Simulation summary

Q: What does r2SCAN give for tetragonal CdFrP (101) [P4/nmm] (slab thickness = 8.0 Å)?
A: The electron affinity is 2.95 eV.

Task: estimate the r2SCAN+SOC result for orthorhombic ordered Ta<sub>0.4</sub>Nb<sub>0.6</sub> [Fmmm].
Answer: near-Fermi-level density of states (DOS, window half-width ≈ 0.4 eV) 1.357 states/eV per atom

Task: estimate the LC-ωPBE result for a vanadium-for-tin substitution in orthorhombic SnFeAg<sub>2</sub>Se<sub>4</sub> [Pmn2<sub>1</sub>] (1 in every 4 substituted).
Answer: calculated largest E<sub>g</sub> near the Fermi energy 5.926 eV, calculated electronic gap between occupied and empty levels 5.926 eV, net magnetic moment of the simulation cell (spin only) 1 μB and max. atomic spin moment m<sub>s</sub> 3.573 μB

Q: What does rVV10 give for a neutral Zn-on-Te antisite in ZnTe [P-3m1] (36-atom cell, Zn-rich)?
A: The energy of formation is 1.64 eV.